Computed values

| Formula | Symmetry | Functional | Energy relative to the composition-weighted average of CsRhSe<sub>2</sub> and CsRhS<sub>2</sub> in their R-3m forms [meV atom⁻¹] |
|---|---|---|---|
| ordered CsRhSe<sub>1.5</sub>S<sub>0.5</sub> | Cm | HSE | 7.135 |